Calculations on Ru3Ga2Sb5 [I4/mmm] with r2SCAN+rVV10 yield an atomic volume of 19.6 A^3/atom. Calculations on HfON [P-3m1] with r²SCAN yield an atomic volume of 11.3 A^3/atom.